crystal & space group & case & functional & remark & result \\
\hline
Ir & Fm-3m & free-standing 1.23 nm diameter [100] nanowire, 32 atoms per repeat, 300 K, current along the wire & r2SCAN meta-GGA & not checked against measurements & G$_{ball}$ 15.2 G₀; ballistic conductance per unit cross-sectional area 0.993 ×10¹⁵ S/m²; bulk-normalized ballistic conductance per area 0.491; bulk-normalized conductivity (CRTA, same τ as bulk) 0.236 \\
the gas-phase reaction Zr(NMe2)3(OiPr) → Zr(NMe2)2(OiPr) + NMe2 & - & - & a collision-limit estimate on PBE0-D3(BJ) & not checked against measurements & log10 of an upper bound on the high-pressure rate constant in s⁻¹ at 200 °C -18.7; log10 of an upper bound on the high-pressure rate constant in s⁻¹ at 300 °C -12.0; log10 of an upper bound on the high-pressure rate constant in s⁻¹ at 400 °C -7.3 \\
Ba2Cu3P4 & Ibam & r2SCAN structure, axes c < a < b & r²SCAN + spin-orbit coupling & - & Fermi velocity averaged over the Fermi surface 5.01 ×10⁵ m/s \\
adsorbed SF$_6$ on a fluorinated α-Al$_2$O$_3$ (0001) surface carrying 15.3 bridging F atoms per nm² & - & molecular adsorbate, areal density 0.73 nm⁻² & r²SCAN+rVV10 & - & surface distortion energy 0.00 eV; ΔE$_{def}$ of the adsorbate 0.00 eV; adsorbate-surface interaction energy relative to the deformed fragments -0.24 eV; E$_c$^nl contribution to E$_{ads}$ -0.18 eV \\
Li atom inserted into amorphous Ta$_4$N$_5$ & - & inserted into the largest voids, then relaxed, average over sites & r2SCAN meta-GGA & this method missed its lab check; a learned potential made the glass; the glass settled further at some sites; single hops understate the barrier to diffusion & activation energy of the lowest-barrier elementary jump 1.09 eV; E$_{sol}$(TS) of the lowest-barrier hop, ref. bulk Li 0.10 eV \\
Al on Hf's site in a stack of monoclinic HfO2(010) between Mo(110) electrodes with 5.6 more O per nm² & - & 3.3 Å from the electrode's outer plane at interface 1, in the monoclinic HfO2, at a site bonded to 7 O, 9.4×10¹³ per cm² & DFT (PBEsol) & one site in one model; includes another atom's leaving its site; not checked against measurements & formation energy at the Fermi level of the electrode, with fcc Al and hcp Hf as reservoirs 2.03 eV \\
hafnium on the indium site with added hydrogen near the interface of a-HfO$_2$ on a-In$_2$O$_3$ & - & distance from interface 1 into the amorphous In$_2$O$_3$: 3.0 Å & HSE06 hybrid DFT & one site in one model; shallow levels aren't counted; includes a wider rearrangement of the stack & energetically favored charge state with the Fermi level at the top of the valence band of amorphous In$_2$O$_3$ 4 e; thermodynamically stable charge state for E$_F$ at the a-In$_2$O$_3$ CBM 2 e \\
amorphous sp²-bonded BN & - & one Ar atom, at one cell's lowest site, centred 3.15 Å from the nearest atom of the undisturbed glass, closest contact Ar to B 3.16 Å & r²SCAN on r²SCAN+rVV10 geometries & not checked against measurements; the glass is a bond-switching model & ΔE$_{sol}$ (free gas → dissolved state, negative if exothermic) -0.01 eV \\